Calculated properties

Compound, Symmetry, Case, Theory, Remark, Result
β-Ga2O3, C2/m, "Fe on Ga's site next to S on O's site, charge 0, spin 5/2, on the O site with 3 Ga at a mean 1.91 Å and the Ga site with 6 O at a mean 2.00 Å, about C1 symmetry", HSE, -, net spin on all the Fe atoms 4.25 electrons; net spin on all the Ga atoms 0.04 electrons; net spin on all the O atoms 0.57 electrons; net spin on all the S atoms 0.14 electrons
wurtzite gallium(III) nitride, P63mc, "nearest-neighbor Fe_Ga–P_N pair, charge +1, spin 2, about C3v symmetry", DD-PBE0 on HSE06 geometries, may be spin-contaminated, net spin on all the Fe atoms 3.53 electrons; net spin on all the Ga atoms 0.12 electrons; net spin on all the N atoms 0.52 electrons; net spin on all the P atoms -0.17 electrons
rocksalt magnesia, -, "point defect Fe_Mg, charge 0, spin 2, about C2h symmetry", r2SCAN on HSE06 geometries, -, net spin on all the Fe atoms 3.62 electrons; net spin on all the Mg atoms 0.01 electrons; net spin on all the O atoms 0.36 electrons
zincblende Si0.5Ge0.5, F-43m, "point defect Fe_Si, an ordered alloy, charge -2, spin 2, about Td symmetry", HSE, -, net spin on all the Fe atoms 3.89 electrons; net spin on all the Ge atoms 0.38 electrons; net spin on all the Si atoms -0.27 electrons